Calculated properties

- AgMn$_4$O$_8$ (space group R$\bar{3}$m), uniaxial strain ∥ [11$\bar{2}$0]: +0.8%: GGA-PBEsol length of lattice vector a 5.663 Å, c-axis length 16.98 Å, theoretical density 4.787 g/cm3, mean NN distance 1.947 Å, distance from silver to the closest atom in its first coordination shell 2.449 Å, maximum distance from Ag to its first-shell neighbors 2.458 Å
- HfSSe (space group C2/m), at 6 GPa: PBE+D3(BJ) length of lattice vector a 12.73 Å, lattice constant b 3.559 Å, c-axis length 6.155 Å, theoretical density 7.826 g/cm3, mean NN distance 2.545 Å, distance from hafnium to the closest atom in its first coordination shell 2.509 Å